DFT results

rev-vdW-DF2 run on the reaction Ru(PhEt)(chd)* → Ru(cyclo[C(CHCH3)CHCHCHCHCH])(chd)* + H* on Ru(0001) precovered with 7.5 CO per nm², 1.59 nm² cell, PhEt: ethylbenzene, chd: 1,3-cyclohexadiene (remark: the barrier may be too high, as the path starts above the reactants' lowest state) finished: dTS(C-H), breaking bond = 1.48 Å, magnitude of the imaginary vibrational wavenumber at the saddle point, slab kept rigid = 732 1/cm, net Bader charge of the adsorbate at the transition state = 0.33 e, ZPVE correction to the forward barrier height = -0.16 eV